Simulation summary

crystal  space group  system  method  remark  E_form (EF at midgap) [eV]
rocksalt lead selenide  -  F_Se center, at the chemical potential limit most favorable to the defect  r2SCAN+rVV10 with HSE06 band edges  further charges may be stable  0.65
half-Heusler HoPdBi  -  Te_Bi center, at the chemical potential limit most favorable to the defect  r2SCAN with HSE06 band edges  -  0.66
K3Ge(OH)S3·H2O  P-1  H vacancy, site 2i at 0.36 0.08 0.38, in equilibrium with the phases into which the crystal would decompose  r2SCAN with HSE06 band edges  further charges may be stable  0.79
beta-cesium sulfate  -  V_O center, 4c site (0.44, 0.25, 0.59), most favorable growth conditions for this defect  r2SCAN with HSE06 band edges  further charges may be stable; From another starting structure this defect rearranged the whole cell, so a lower form exists, its energies are upper limits, and its levels may be wrong  0.52